Calculated properties

At the r2SCAN+rVV10 level, Pd_W point defect in suspended monolayer 2H-WSe2 (remark: a lower bound, as the guest's own compounds aren't counted; not checked against measurements) shows a formation energy in charge state 0, W-rich conditions, with Pd in equilibrium with fcc Pd of 3.63 eV and a formation energy in charge state 0, Se-rich conditions, with Pd in equilibrium with fcc Pd of 2.01 eV.
According to r2SCAN+rVV10, the in-layer W interstitial defect in free-standing ML 2H-WS2 (remark: the same atoms are lower as another defect; not checked against measurements) has an E^f[D^0] with bcc W as the W reservoir of 5.79 eV, a zero-charge formation energy in W-rich growth conditions of 5.79 eV and a zero-charge formation energy in S-rich growth conditions of 8.34 eV.